First-principles data

formula & system & theory & remark & result \\
\hline
Si0.5Ge0.5(100)-(2×1), with one Cl on each dimer atom & one impact of a neutral 50 eV Ar atom, incident at 55° from the normal, on a line that passes 1.64 Å from Cl 2.0 Å above the top and 1.44 Å from Cl 1.9 Å above the top, slab at 0 K, depths below the host's highest atom, negative above it & r2SCAN molecular dynamics & one trajectory, not a mean & depth z of the projectile 106.4 fs into the simulation -4.90 Å \\
amorphous SiO2 surface with a free OH density of 1.4 nm⁻² & one impact of a neutral 50 eV Ar atom, incident along the normal, aimed at a point 0.1 Å from the highest Si atom, on a line that passes 1.28 Å from O at the top and 1.96 Å from H 0.1 Å above the top, slab at 0 K, depths below the host's highest atom, negative above it & r2SCAN molecular dynamics & the slab is thin for this impact; one trajectory, not a mean; a learned potential made the glass & depth z of the projectile 0.8 fs into the simulation -3.07 Å; depth z of the projectile 5 fs into the simulation -2.42 Å; depth z of the projectile 9.2 fs into the simulation -1.78 Å; depth z of the projectile 13.6 fs into the simulation -1.13 Å; depth z of the projectile 18.4 fs into the simulation -0.50 Å; depth z of the projectile 20.9 fs into the simulation -0.27 Å \\
pristine amorphous InGaZnO4 surface & one impact of a neutral 15 eV Ar atom, impinging along the normal, 0.1 Å off the middle of the widest gap between top atoms, lateral distances 1.13 Å to O sitting 1.8 Å below the top and 1.83 Å to Zn sitting 2.4 Å below the top, 0 K slab, depths referenced to the host's top atom (positive below, negative above) & r2SCAN molecular dynamics & one trajectory, not a mean; a learned potential made the glass & depth z of the projectile 58 fs into the simulation 2.08 Å; depth z of the projectile 87.4 fs into the simulation 2.56 Å; depth z of the projectile 165.4 fs into the simulation 1.11 Å; depth z of the projectile 228.4 fs into the simulation -0.44 Å; depth z of the projectile 270.4 fs into the simulation -1.46 Å \\
fluorinated monoclinic HfO2(-111), with 18.3 F per nm², after adding 3.1 HF per nm² & one impact of a neutral 25 eV Ar atom, straight down the normal, aimed 1.60 Å off the F atom sitting 2.5 Å below the top and 0.76 Å off the F atom sitting 3.6 Å below the top, slab at 0 K, depth measured downward from the host's highest atom, negative above & r2SCAN molecular dynamics & one trajectory, not a mean & depth z of the projectile 1.2 fs into the simulation -2.50 Å; depth z of the projectile 7.1 fs into the simulation -1.85 Å; depth z of the projectile 13 fs into the simulation -1.20 Å; depth z of the projectile 18.9 fs into the simulation -0.55 Å; depth z of the projectile 24.9 fs into the simulation 0.10 Å; depth z of the projectile 30.8 fs into the simulation 0.74 Å \\